Simulation summary

- amorphous aluminum tantalum oxide (Ta/(Al+Ta) = 0.18): r2SCAN with HSE06's shift (remark: a learned potential made the glass) calculated band gap energy by the Tauc method 5.28 eV, refractive index at 633 nm 1.784